DFT results

HfZrRuZn in I4/mmm, No. 139; DFT-PBEsol; calculated VBM–CBM gap 0.00 eV